the reaction CNH* → CN* + H* on Al/Sc-terminated Al3Sc(111) by rev-vdW-DF2 (remark: this method missed its lab check) => activation barrier relative to the adsorbed reactant 0.96 eV
surface reaction Ti(HCl)(NH2)Cl3_ads → Ti(NH2)Cl3_ads + HCl_ads at the N/Ti-terminated (100) surface of TiN by rev-vdW-DF2 (remark: this method missed its lab check; freeing the products takes more than this barrier; only an estimate, as no saddle converged; a reactant or product has no intact minimum) => activation barrier relative to the adsorbed reactant 0.08 eV
the reaction CH3CH(CH3)NCCHNC(CH3)CH3* → CH3CH(CH3)NCCHN* + CH3CCH3* on Co/Si-terminated CoSi(100) by r2SCAN+rVV10//rev-vdW-DF2 (remark: the same calculation in rev-vdW-DF2 missed its lab check; the slab's lower magnetic state isn't used) => activation barrier relative to the adsorbed reactant 1.50 eV, transition-state energy referenced to the vapor-phase reactant -2.57 eV
decomposition of surface-bound SiCl3CH3 to surface-bound SiCl2CH3 and chlorine adatom on Ir(111) by r2SCAN+rVV10//rev-vdW-DF2 (remark: the same calculation in rev-vdW-DF2 missed its lab check) => activation barrier relative to the adsorbed reactant 0.45 eV, transition-state energy referenced to the vapor-phase reactant -0.25 eV
decomposition of surface-bound BF3 to surface-bound BF2 and fluorine adatom on Mo(321) by r2SCAN+rVV10//rev-vdW-DF2 (remark: the same calculation in rev-vdW-DF2 missed its lab check) => activation barrier relative to the adsorbed reactant 0.24 eV, transition-state energy referenced to the vapor-phase reactant -0.80 eV
the reaction (Cp)* → cyclo[CCHCHCHCH]* + H* on N-terminated ε-TaN(10-11) by RPBE//rev-vdW-DF2 => activation barrier relative to the adsorbed reactant 0.81 eV
the reaction cyclo[C(CHCH)CCHCHCH]* → cyclo[C(CCH)CCHCHCH]* + H* on Rh(211) by RPBE//rev-vdW-DF2 => activation barrier relative to the adsorbed reactant 0.53 eV
CH3CCH2* → CH3CCH* + H* on C49 TiSi2(021) (Si-terminated, a < c < b setting) by rev-vdW-DF2 (remark: this method missed its lab check) => activation barrier relative to the adsorbed reactant 0.53 eV
reaction SiH3N(CH3)2* → SiH2N(CH3)2* + H* on Ni-terminated δ-Ni2Si(100) (axes b < a < c) precovered with 1.3 iPr-amd per nm², 1.57 nm² cell, iPr-amd: N,N'-diisopropylacetamidinate by rev-vdW-DF2 (remark: this method missed its lab check on clean surfaces' barriers; the surface itself rearranges; the layer rearranges into a higher form than its reference, and a lower one may exist) => activation barrier relative to the adsorbed reactant 0.21 eV
reaction RuO(dmbd)* → RuO* + dmbd* on Ru(10-15), dmbd: 2,3-dimethylbutadiene by rev-vdW-DF2 (remark: this method missed its lab check) => activation barrier relative to the adsorbed reactant 0.28 eV
HCN* dissociation to CH* + N* over Si-terminated HfSi(210) (lattice constants b < c < a) by RPBE//rev-vdW-DF2 => activation barrier relative to the adsorbed reactant 0.79 eV, transition-state energy referenced to the vapor-phase reactant -0.18 eV
CH3C(CH3)N(a) → CH3C(CH2)N(a) + H(a) on NiAl(110)-Al/Ni by rev-vdW-DF2 (remark: this method missed its lab check) => activation barrier relative to the adsorbed reactant 1.03 eV
SiH2SiH2* → 2 SiH2* on Si-terminated NiSi2(111) by rev-vdW-DF2 (remark: this method missed its lab check) => activation barrier relative to the adsorbed reactant 1.05 eV
SiBr2Cl* dissociation to SiBr2* + Cl* over Si-terminated TiSi(210) (lattice constants b < c < a) by optB88-vdW//rev-vdW-DF2 (remark: the same calculation in rev-vdW-DF2 missed its lab check) => activation barrier relative to the adsorbed reactant 0.17 eV
reaction Ta((CH3)3CN)(N(CH3)2)3* → Ta(CH3C(CH2)(CH3)N)(N(CH3)2)3* + H* on Al-terminated Al3Ta(110) by optB88-vdW//rev-vdW-DF2 (remark: the same calculation in rev-vdW-DF2 missed its lab check) => activation barrier relative to the adsorbed reactant 1.45 eV, transition-state energy referenced to the vapor-phase reactant -1.24 eV
reaction MoH2Cp2* → MoH2(Cp)* + (Cp)* on Si-terminated tetragonal MoSi2(112) by rev-vdW-DF2 (remark: this method missed its lab check; DFT didn't follow the whole path) => activation barrier relative to the adsorbed reactant 1.19 eV, transition-state energy referenced to the vapor-phase reactant -0.15 eV
splitting of CH2NH2* into CH2* and NH2* on Al-terminated γ-TiAl(110) by optB88-vdW//rev-vdW-DF2 (remark: the same calculation in rev-vdW-DF2 missed its lab check) => activation barrier relative to the adsorbed reactant 0.82 eV
CNH(a) → CN(a) + H(a) on CoAl(110)-Al/Co by rev-vdW-DF2 (remark: this method missed its lab check) => activation barrier relative to the adsorbed reactant 0.62 eV
reaction vtms* → Si(CH3)2(CHCH2)* + CH3* on Cu(111), vtms: vinyltrimethylsilane, SiC5H12 by rev-vdW-DF2 (remark: this method missed its lab check) => activation barrier relative to the adsorbed reactant 1.42 eV, transition-state energy referenced to the vapor-phase reactant 0.82 eV
the reaction CH3C(CH)(CH2)NH2* → CH3C(C)(CH2)NH2* + H* on Mo/N-terminated β-Mo2N(001) by rev-vdW-DF2 (remark: this method missed its lab check) => activation barrier relative to the adsorbed reactant 0.28 eV
splitting of chemisorbed CHOH into adsorbed HCO and a hydrogen adatom on Si-terminated WSi2(112) with the tetragonal structure by rev-vdW-DF2 (remark: this method missed its lab check; the surface itself rearranges) => activation barrier relative to the adsorbed reactant 0.82 eV
elementary step SiHN(CH3)2* → N(CH3)2* + SiH* on the Ru/Si-terminated (110) surface of RuSi in the CsCl structure type by rev-vdW-DF2 (remark: this method missed its lab check) => activation barrier relative to the adsorbed reactant 1.11 eV
reaction Ru(tmm)* → Ru(CH2C(CH)CH2)* + H* on Al-terminated RuAl(100), tmm: trimethylenemethane by optB88-vdW//rev-vdW-DF2 (remark: the same calculation in rev-vdW-DF2 missed its lab check; the barrier may be too low, as DFT didn't follow the whole path) => activation barrier relative to the adsorbed reactant 1.74 eV
P2* → 2 P* on Ni/Si-terminated NiSi(111) by r2SCAN+rVV10//rev-vdW-DF2 (remark: the same calculation in rev-vdW-DF2 missed its lab check) => activation barrier relative to the adsorbed reactant 0.41 eV
CHCCHCC(a) → CCCHCC(a) + H(a) on RhAl(110)-Al/Rh by r2SCAN+rVV10//rev-vdW-DF2 (remark: the same calculation in rev-vdW-DF2 missed its lab check) => activation barrier relative to the adsorbed reactant 1.08 eV
elementary step SiClI3* + * → SiI3* + Cl* on NbSi2(10-12) with Si termination by r2SCAN+rVV10//rev-vdW-DF2 (remark: the same calculation in rev-vdW-DF2 missed its lab check; the path may rise further; only an estimate, as no saddle converged) => activation barrier relative to the adsorbed reactant 0.17 eV, transition-state energy referenced to the vapor-phase reactant -0.64 eV
the reaction CCHCCHC* → CCHC* + CHC* on Ni(111) by rev-vdW-DF2 (remark: this method missed its lab check) => activation barrier relative to the adsorbed reactant 1.47 eV
I dissociation step SiI3OC(CH3)(CHC(CH3)(O))(ad) → SiI2OC(CH3)(CHC(CH3)(O))(ad) + I(ad) on the Si-terminated IrSi(011) slab (bulk cell with b < a < c) by optB88-vdW//rev-vdW-DF2 (remark: the same calculation in rev-vdW-DF2 missed its lab check; a lower, chelated state may have been missed; the barrier may be too low, as DFT didn't follow the whole path) => activation barrier relative to the adsorbed reactant 0.29 eV
decomposition of the SiO adsorbate to O and Si adatoms on tungsten (110) by r2SCAN+rVV10//rev-vdW-DF2 (remark: the same calculation in rev-vdW-DF2 missed its lab check) => activation barrier relative to the adsorbed reactant 0.09 eV, transition-state energy referenced to the vapor-phase reactant -3.84 eV
reaction Al(iPr-amd)Cl2* → AlCl2* + iPr-amd* on Al-terminated θ-CuAl2(001), iPr-amd: N,N'-diisopropylacetamidinate by rev-vdW-DF2 (remark: this method missed its lab check) => activation barrier relative to the adsorbed reactant 0.94 eV, transition-state energy referenced to the vapor-phase reactant -0.36 eV
elementary step AlH3F* + * → AlH2F* + H* on Al3Ti(110) with Al termination by rev-vdW-DF2 (remark: this method missed its lab check) => activation barrier relative to the adsorbed reactant 0.02 eV
amidinate ligand transfer to the Al/Ir-terminated IrAl(110) surface (AlH(Me-amd)* → AlH* + Me-amd*), Me-amd: N,N'-dimethylacetamidinate by RPBE//rev-vdW-DF2 (remark: a bond is so stretched that an adsorbate may be little more than its pieces) => activation barrier relative to the adsorbed reactant 1.92 eV